Simulation summary

Q: What does LDA give for Li2PbMnCl6 (P-1) (spins 120° spiral)?
A: The largest on-site spin moment is 4.326 μ_B and the ΔE vs. the calculation with initially parallel spins is -6.709 meV per Mn atom.